With r2SCAN, we obtain for N on O's site near the interface of amorphous Al2O3 on amorphous InGa3Zn2O8 (0.2 Å into the amorphous InGa3Zn2O8 from interface 1, at a site bonded to 1 Al + 1 Ga + 1 Zn) (remark: one site in one model; shallow levels aren't counted; a nearby site is lower; a lower state of another sort isn't counted; includes a wider rearrangement of the stack) an equilibrium trap charge state with E_F at E_v of a-InGa₃Zn₂O₈ of 4 e and a defect charge state with the Fermi level at the conduction band edge of amorphous InGa₃Zn₂O₈ of -1 e.
Calculations on Zn on Hf's site near the interface of amorphous HfO2 on amorphous InGa3Zn2O8 (5.6 Å into the amorphous HfO2 from interface 2, at a site bonded to 7 O) with r2SCAN (remark: one site in one model; shallow levels aren't counted; includes a wider rearrangement of the stack) yield an equilibrium trap charge state with E_F at E_v of a-InGa₃Zn₂O₈ of 0.00 e and a defect charge state with the Fermi level at the conduction band edge of amorphous InGa₃Zn₂O₈ of -2 e.